Calculations on Sr2TeSe2 [I4/mmm] (P = 4 GPa) with WC yield a theoretical band-gap energy of 0.77 eV.